{"compound": "MnF₄ (manganese(IV) fluoride)", "space_group": "I4₁md", "method": "r2SCAN meta-GGA", "formation energy [eV/atom]": -2.57, "lab value": "MnF4 (phase not stated): formation enthalpy = -1108 kJ/mol (298 K)"}
{"compound": "BiF₆NaTl₂", "space_group": "R3̄", "method": "r²SCAN+rVV10", "calculated band gap [eV]": 4.33}